Calculated properties

With r2SCAN-L, we obtain for Cr$_{3}$Si (space group Fm$\bar{3}$m) (under uniaxial strain of +0.8% in the [001] direction) (remark: doubtful) a calculated VBM–CBM gap of 0.0 eV. In the lab, unstrained Cr3Si (A15, Pm-3n) shows a band gap of 0 eV (metallic, no gap).
With r2SCAN0, we obtain for Sr$_{2}$AuAs (space group Fm$\bar{3}$m) a calculated VBM–CBM gap of 1.5 eV.
Calculations on Zr2Pt2GaSb (space group I-42d) (+0.8% uniaxial strain along [110]) with DD-PBE0 yield a calculated VBM–CBM gap of 1.3 eV.
Calculations on HfMoS$_{2}$Te$_{2}$ (space group P$\bar{6}$m2) with r2SCAN+rVV10+SOC yield a calculated VBM–CBM gap of 0.0 eV.
Calculations on FePt$_{2}$Ni (space group P4/mmm) (under uniaxial strain of -1.5% in the [001] direction) with HSE06 yield a calculated VBM–CBM gap of 0.0 eV.
With HSE06, we obtain for RaAgSF (space group P4/nmm) a calculated VBM–CBM gap of 2.3 eV.
Calculations on Cd$_{2}$Zn$_{2}$STe$_{3}$ (space group P3m1) with HISS yield a calculated VBM–CBM gap of 1.2 eV.
With HSE06+D3, we obtain for InSCl (space group P2$_{1}$/m) a calculated VBM–CBM gap of 3.4 eV.
With MS-B86bl, we obtain for LaOF (space group P4/nmm) a calculated VBM–CBM gap of 2.6 eV.
With SCAN, we obtain for BeZn2CdSe4 (space group P-42m) a calculated VBM–CBM gap of 1.9 eV.
With PBEsol, we obtain for In$_{3}$AlP$_{2}$Sb$_{2}$ (space group Cm) (remark: doubtful: the gap is so narrow that the bands may be crossed or inverted) a calculated VBM–CBM gap of 0.1 eV.
With HSE06, we obtain for Ga7As6Sb (space group I-4m2) a calculated VBM–CBM gap of 1.0 eV.